* clean p(2×2)-reconstructed Si(100) surface with asymmetric (buckled) dimers after uptake of 0.8 HF/nm², lateral cell area of 1.18 nm²: r2SCAN+rVV10 (remark: this method missed its lab check on level shifts) slab VBM vs. vacuum -5.46 eV, absolute conduction band edge energy of the slab (vacuum scale) -4.90 eV
* w-ZnO(10-10) (wurtzite) following HF adsorption on the clean surface to θ = 0.7 nm⁻², lateral cell area of 1.34 nm²: r2SCAN+rVV10 slab VBM vs. vacuum -5.97 eV, absolute conduction band edge energy of the slab (vacuum scale) -4.69 eV
* α-cristobalite SiO2(101) with 4.9 single silanols per nm², reaction O-GaMe2* + O → O-GaMe(CH2)* + OH (hydrogen abstraction by a radical; following O-H* + GaMe3 → O-GaMe2* + CH4; the grafted Ga is bonded to one O and one OH of the surface), 1.63 nm² cell: r2SCAN+rVV10 energy of the slab's highest occupied state with respect to vacuum prior to reaction -6.75 eV, vacuum-aligned lowest empty level of the slab before the surface reaction -1.49 eV, Δμz per cell at the TS relative to the surface before reaction (z along the outward normal) -0.01 e Å
* NH2/NH-terminated β-Si3N4(0001) (6.0 NH2/nm², 6.0 NH/nm²), etch step (*N)2(*NH)SiBr + HF(g) → (*N)2(*NH)SiF + HBr(g) (HF replacing Br), periodic slab with a lateral area of 1.50 nm²: r2SCAN+rVV10 energy of the highest occupied state of the initial slab, referenced to vacuum -4.57 eV, LUMO level of the slab before the etch step (E_vac = 0) -0.64 eV, transition-state shift in the cell's outward dipole moment, referenced to the surface before the step -0.71 e Å
* clean AlN(10-10) surface, etch step CH3F(g) → CH3 (on 1 N) + F (on 1 Al) (CH3F breaking its C-F bond), periodic slab with a lateral area of 0.93 nm²: r2SCAN+rVV10 energy of the highest occupied state of the initial slab, referenced to vacuum -5.85 eV, LUMO level of the slab before the etch step (E_vac = 0) -2.73 eV, transition-state shift in the cell's outward dipole moment, referenced to the surface before the step 0.31 e Å
* fluorinated bixbyite In2O3(111) with 3.4 F/nm², lateral cell area of 1.78 nm²: HSE06-D3(BJ)//r2SCAN+rVV10 slab VBM vs. vacuum -7.94 eV, absolute conduction band edge energy of the slab (vacuum scale) -4.98 eV
* otherwise H-covered Si(001)-2×1, reaction SnH3* + H* → SnH2* + H2(g) (elimination from an adsorbed fragment; the group's H leaves with the other site's H) at the two atoms of one dimer (Ge-SnH3 and Ge-H), 2.36 nm² cell: r2SCAN+rVV10 (remark: its k-points omit Γ, so the gap may be too wide) energy of the slab's highest occupied state with respect to vacuum prior to reaction -5.38 eV, vacuum-aligned lowest empty level of the slab before the surface reaction -3.40 eV
* amorphous Al2O3 surface with an OH density of 7.2 nm⁻², full inhibitor layer of CF3C2H4SH (bound by CF3C2H4SH + OH* → C3H4SF3* + H2O), 1.11 nm² slab cell, inhibitor loading 2.7 molecules/nm²: r2SCAN+rVV10 (remark: one patch of a glass that a learned potential made; the full layer is unfavourable at 200 °C and 100 Pa; the slab has a lower form) HOMO level of the slab relative to vacuum -6.43 eV, lowest unoccupied state of the slab, referenced to vacuum -3.14 eV
* hydroxylated monoclinic HfO2(-111), with 2.3 terminal OH, 2.3 bridging OH and 2.3 H2O per nm², reaction O-H* + SiMe3(NMe2) → O-SiMe3* + HNMe2 (first ligand exchange), periodic cell with a 1.31 nm² cross section: r2SCAN+rVV10 vacuum-referenced highest occupied level of the reacted slab once any volatile product has desorbed -6.30 eV, vacuum-referenced LUMO level of the slab after the step and desorption of any gaseous product -1.52 eV, shift in the cell's dipole toward the vacuum after the step and purge of any gaseous product, referenced to the pre-step surface 0.18 e Å
* hydroxylated monoclinic ZrO2(-111), with 4.5 bridging OH per nm², inhibitor layer of butanethiol (bound by BuSH + OH* → C4H9S* + H2O), 1.33 nm² cell, 0.8 molecules per nm²: r2SCAN+rVV10 HOMO level of the slab relative to vacuum -5.80 eV, lowest unoccupied state of the slab, referenced to vacuum -2.15 eV
* bare AlN (11-20) surface, neutral Y atom on Al's site, periodic cell with a 1.07 nm² cross section: r2SCAN+rVV10 (remark: its k-points omit Γ, so the gap may be too wide) highest occupied level of the slab (with Y in the top atomic layer, relative to vacuum) -5.23 eV, lowest unoccupied level of the slab (with Y in the top atomic layer, relative to vacuum) -1.70 eV, highest occupied level of the slab (with Y in the second atomic layer, relative to vacuum) -5.93 eV, lowest unoccupied level of the slab (with Y in the second atomic layer, relative to vacuum) -2.26 eV
* hydroxylated MgO(111), with 13.1 bridging OH per nm², etch step *Mg + *OH + HCl(g) → *Mg-Cl + H2O(g) (HCl turning OH into H2O), periodic slab with a lateral area of 0.91 nm²: r2SCAN+rVV10 energy of the highest occupied state of the initial slab, referenced to vacuum -3.82 eV, LUMO level of the slab before the etch step (E_vac = 0) -0.59 eV, vacuum-referenced energy of the slab's highest occupied state after reaction and desorption of any volatile product -4.76 eV, E_LUMO − E_vac of the slab (after the step, any gaseous product desorbed) -1.48 eV
* Ge(111), with one H on each top Ge atom, etch step (*Ge)SiHF2 + HCl(g) → *GeH + SiHClF2(g) (HCl breaking the last Si-Ge back bond), 1.25 nm² cell: r2SCAN+rVV10 (remark: its k-points omit Γ, so the gap may be too wide) energy of the highest occupied state of the initial slab, referenced to vacuum -4.89 eV, LUMO level of the slab before the etch step (E_vac = 0) -3.41 eV, vacuum-referenced energy of the slab's highest occupied state after reaction and desorption of any volatile product -4.69 eV